Computed values

When AuPd$_4$In (Cmmm) is calculated with AM05, the density of states within about 0.2 eV of the Fermi level is 0.448 states/eV per atom. We ran DFT-LDA on Sc$_3$AuGa$_3$Ge$_2$ (P$\bar{6}$2m) (on the lattice of Sc3NiGa3Ge2) and found that its density of states within about 0.2 eV of the Fermi level is 0.537 states/eV per atom.